Relaxed structures from a DFT study of the reaction CH3OH* → CH2OH* + H* on Ir(111) precovered with 7.8 Cl per nm²

They can include metastable forms and reference structures, such as a clean host or a free molecule. Learned potentials proposed many of the starting structures, and made any amorphous part.

A slab (Cl8Ir96), relaxed in rev-vdW-DF2 with the first 64 atoms held:
104
Lattice="10.9144 0 0 -5.4572 9.4522 0 0 0 27.5" pbc="T T F"
Ir 1.364 0.788 6
Ir 4.093 0.788 6
Ir 6.822 0.788 6
Ir 9.55 0.788 6
Ir 0 3.151 6
Ir 2.729 3.151 6
Ir 5.457 3.151 6
Ir 8.186 3.151 6
Ir -1.364 5.514 6
Ir 1.364 5.514 6
Ir 4.093 5.514 6
Ir 6.822 5.514 6
Ir -2.729 7.877 6
Ir 0 7.877 6
Ir 2.729 7.877 6
Ir 5.457 7.877 6
Ir 0 0 8.228
Ir 2.729 0 8.228
Ir 5.457 0 8.228
Ir 8.186 0 8.228
Ir -1.364 2.363 8.228
Ir 1.364 2.363 8.228
Ir 4.093 2.363 8.228
Ir 6.822 2.363 8.228
Ir -2.729 4.726 8.228
Ir 0 4.726 8.228
Ir 2.729 4.726 8.228
Ir 5.457 4.726 8.228
Ir -4.093 7.089 8.228
Ir -1.364 7.089 8.228
Ir 1.364 7.089 8.228
Ir 4.093 7.089 8.228
Ir 0 1.575 10.456
Ir 2.729 1.575 10.456
Ir 5.457 1.575 10.456
Ir 8.186 1.575 10.456
Ir -1.364 3.938 10.456
Ir 1.364 3.938 10.456
Ir 4.093 3.938 10.456
Ir 6.822 3.938 10.456
Ir -2.729 6.301 10.456
Ir 0 6.301 10.456
Ir 2.729 6.301 10.456
Ir 5.457 6.301 10.456
Ir -4.093 8.665 10.456
Ir -1.364 8.665 10.456
Ir 1.364 8.665 10.456
Ir 4.093 8.665 10.456
Ir 1.364 0.788 12.684
Ir 4.093 0.788 12.684
Ir 6.822 0.788 12.684
Ir 9.55 0.788 12.684
Ir 0 3.151 12.684
Ir 2.729 3.151 12.684
Ir 5.457 3.151 12.684
Ir 8.186 3.151 12.684
Ir -1.364 5.514 12.684
Ir 1.364 5.514 12.684
Ir 4.093 5.514 12.684
Ir 6.822 5.514 12.684
Ir -2.729 7.877 12.684
Ir 0 7.877 12.684
Ir 2.729 7.877 12.684
Ir 5.457 7.877 12.684
Ir 5.467 0.003 14.871
Ir 8.188 0.007 14.942
Ir 1.359 2.346 14.938
Ir 4.088 2.374 14.892
Ir 6.829 2.357 14.949
Ir -0.009 4.721 14.934
Ir 2.736 4.731 14.933
Ir 5.468 4.72 14.865
Ir -1.364 7.076 14.881
Ir 1.375 7.08 14.884
Ir 4.101 7.097 14.872
Ir 6.82 7.087 14.874
Ir -2.725 9.449 14.912
Ir -0.003 0.004 14.966
Ir -1.359 2.356 14.989
Ir -2.72 4.711 14.954
Ir 5.465 6.294 17.006
Ir -1.359 8.644 17.008
Ir 1.363 8.672 17.043
Ir 2.739 1.598 17.092
Ir 5.442 1.572 17.076
Ir 1.389 3.945 17.072
Ir 6.812 3.944 17.089
Ir 4.09 3.968 17.088
Ir -2.743 6.298 17.085
Ir 0.029 6.261 17.076
Ir 2.756 6.284 17.105
Ir -4.084 8.637 17.093
Ir 4.101 8.638 17.102
Ir 0.037 1.555 17.17
Ir 8.165 1.558 17.168
Ir -1.352 3.958 17.158
Cl 0.095 7.791 18.997
Cl 4.042 1.362 19.123
Cl 5.524 4.355 19.108
Cl 3.537 7.424 19.143
Cl -3.438 7.475 19.141
Cl 0.338 1.424 19.449
Cl 7.864 1.42 19.444
Cl -1.275 4.329 19.434
